Crystal; System; Method; Remark; Result
amorphous HfO2 with 6.7 OH per nm²; reaction O-H* + Si3H8 → O-SiH(SiH3)2* + H2, 1.19 nm² cell; ωB97M-V//r2SCAN+rVV10; "not checked against measurements; one patch of a glass that a learned potential made"; "energy of the adsorbed products relative to the separated reactants -1.34 eV; energy of the separated products relative to the separated reactants -1.21 eV; desorption energy of the gaseous by-product 0.13 eV"
TiN(100) (clean surface); "tricarbonyl(trimethylenemethane)ruthenium adsorbed on a full inhibitor layer of phenylphosphonic acid (bound by PhPO3H2 → PC6H6O3* + ½ H2; 4.5 per nm²), less one molecule per cell,, A = 1.78 nm², P = 10 Pa"; transition-state theory on r2SCAN+rVV10; "not checked against measurements; with estimated vibrations"; log₁₀ of the equilibrium fractional surface coverage of the undissociated molecule at 250 °C, reactions excluded -8.7
α-cristobalite SiO2(101) with 4.9 single silanols per nm²; "reaction O-H* + MoCl5 → O-MoCl4* + HCl at a full inhibitor layer of (dimethylamino)trimethylsilane (bound by SiMe3(NMe2) + H* → SiC3H9* + C2H7N; 2.5 per nm²), 1.63 nm² cell"; r2SCAN+rVV10; -; "reacting H-Cl distance at the transition state 1.40 angstrom; reacting Mo-O distance at the transition state 2.03 angstrom; reacting O-H distance at the transition state 1.42 angstrom; reacting Mo-Cl distance at the transition state 2.58 angstrom"